DFT results

the reaction RhCl(PF3)2(g) + 2 N2O(g) → Rh(s) + 2 POF3(g) + 1/2 Cl2(g) + 2 N2(g) by CCSD(T) with measured sublimation enthalpies → enthalpy change of the reaction at 298 K -7.34 eV